Simulation summary

When trigonal VTi2Si3C6 (P3m1) (pressurized to 8 GPa) is calculated with PET-OMat-S (machine-learned potential), the atomic volume is 11 Å³/atom. We ran MACE-MPA-0 (machine-learned potential) on triclinic CuInS2 (P1) and found that its energy difference ΔE with respect to the I-42d ordered configuration is 29.46 meV per atom. We ran DFT-LDA on hexagonal LuNi3Si2 (P6/mmm) and found that its computed bandgap energy is 0.0 eV. When orthorhombic Fe3CoPt2Ni2 (Pmmm) (+1.5% uniaxial strain parallel to [100]) is calculated with optPBE-vdW, the magnetic moment is 1.5 μ_B/atom.